{"compound": "PtRh3Te8", "space_group": "P-3m1", "method": "r²SCAN", "bulk modulus K [GPa]": 50}
{"compound": "Ag2Cu3O6", "space_group": "P-1", "method": "r²SCAN", "bulk modulus K [GPa]": 68}
{"compound": "PbMoO4 (lead molybdenum oxide)", "space_group": "P-1", "lab value": "PbMoO4 (I41/a): bulk modulus = 72 GPa", "method": "r²SCAN", "bulk modulus K [GPa]": 48}
{"compound": "Mn3Ga", "space_group": "Pm-3m", "method": "r²SCAN", "bulk modulus K [GPa]": 72}